Simulation summary

SnZn<sub>4</sub>Se<sub>5</sub> (space group No. 44), +1% biaxial strain parallel to (001), zero out-of-plane strain by DFT (r2SCAN) (remark: without LO-TO splitting) -> highest Γ-point phonon frequency 217 cm⁻¹